Computed values

formula, space group, system, functional, remark, result
rhombohedral LiNbO3, "R3c, no. 161", P incorporated on the Nb sublattice (PNb), HSE06, this charge state isn't settled, "closest phosphorus–oxygen distance, charge state -2 1.62 Å; P off-site displacement, q = -2 0.41 Å"
cubic Y2O3, Ia-3, "P on Y's site, on the 24d site with 6 O neighbours at a mean 2.28 Å", r²SCAN, -, "closest phosphorus–oxygen distance, charge state +2 1.57 Å; P off-site displacement, q = +2 0.43 Å; closest phosphorus–oxygen distance, charge state 0 1.67 Å; P off-site displacement, q = 0 0.45 Å"